Simulation summary

Cr23C6 (Fm-3m)
functional: rev-vdW-DF2
spin magnetic moment μS on the chromium atom: 0.00 μB

trirutile CoSb2O6
functional: r²SCAN+U
speed of sound for longitudinal waves: 7.13 km/s
transverse elastic wave velocity: 3.89 km/s
characteristic Debye temperature Θ: 564 K

full-Heusler Co2FeSi
functional: vdW-DF3-opt2
atomic volume: 10.9 Å3/atom

AlB2-type VB2 (P6/mmm)
functional: revPBE
formation energy per atom: -0.73 eV atom⁻¹
experimental value: formation enthalpy -203.9 kJ/mol (hexagonal)